DFT results

According to GGA-PBEsol, an adsorbed 5-atom Co cluster on the clean hexagonal La2O3 (0001) facet (minimum-energy configuration found, non-reacted with the surface) (remark: the same calculation in r2SCAN+rVV10 missed its lab check) has an island binding energy per atom with respect to well-separated adatoms (> 0 if bound) of 2.18 eV, a binding energy of one atom to the rest of the adsorbed cluster, relative to an isolated adatom (positive if bound) of 2.52 eV, an energy per metal atom referenced to the bulk phase of the metal of 1.92 eV, an Eb = (E_slab + n E_atom − E_cluster/slab)/n of 3.90 eV and a fragmentation energy into adsorbed clusters of 3 and 2 atoms of 2.53 eV.

According to GGA-PBEsol, a 2-atom Fe cluster adsorbed on Si(111) whose top Si atoms each carry one CH3 (minimum-energy configuration found, non-reacted with the surface) (remark: the same calculation in r2SCAN+rVV10 missed its lab check; may include a change of the surface itself; an atom lies within the surface; the lowest form lies wholly beneath the top layer; the flat form isn't level) has an island binding energy per atom with respect to well-separated adatoms (> 0 if bound) of 0.11 eV and a binding energy of one atom to the rest of the adsorbed cluster, relative to an isolated adatom (positive if bound) of 0.22 eV.

According to GGA-PBEsol, a 3-atom Zn cluster on bare θ-TaN(0001), ending in Ta (lowest form found, unreacted with the surface) (remark: the same calculation in r2SCAN+rVV10 missed its lab check) has an island binding energy per atom with respect to well-separated adatoms (> 0 if bound) of -0.01 eV, a binding energy of one atom to the rest of the adsorbed cluster, relative to an isolated adatom (positive if bound) of 0.03 eV, an energy per metal atom referenced to the bulk phase of the metal of -0.48 eV and an Eb = (E_slab + n E_atom − E_cluster/slab)/n of 2.06 eV.

At the r2SCAN+rVV10 level, a 4-atom ruthenium nucleus on the clean GaN(10-10) surface (minimum-energy configuration found, non-reacted with the surface) (remark: this method missed its lab check; the intact adatom is only metastable; a larger cell may hold a lower, longer shape) shows an island binding energy per atom with respect to well-separated adatoms (> 0 if bound) of 1.38 eV and a binding energy of one atom to the rest of the adsorbed cluster, relative to an isolated adatom (positive if bound) of 2.03 eV.